Simulation summary

[r²SCAN] beryllium selenide (BeSe) (F-43m, No. 216), tensile loading in the [100] direction, uniaxial stress state (remark: past the first instability in r2SCAN): length of the most stretched Be–Se bond at 30% tensile strain = 2.431 Å, length of the most stretched Be–Se bond at 32.5% tensile strain = 2.453 Å, length of the most stretched Be–Se bond at 35% tensile strain = 2.476 Å, length of the most stretched Be–Se bond at 37.5% tensile strain = 2.500 Å, length of the most stretched Be–Se bond at 40% tensile strain = 2.525 Å, length of the most stretched Be–Se bond at 42.5% tensile strain = 2.550 Å